{"compound": "Si2N2O", "system": "N recoil, sinoite-type, a > b > c, coordinated by 3 Si, 200-atom cell, T = 0 K, initial velocity along [0.71 -0.33 1], 32° from a bond vector toward a neighbor, aimed to miss the Si atom 1.4 Å ahead by 0.9 Å", "method": "r2SCAN molecular dynamics", "maximum kinetic energy of any atom other than the PKA at a recoil energy of 29.7 eV [eV]": 5.4}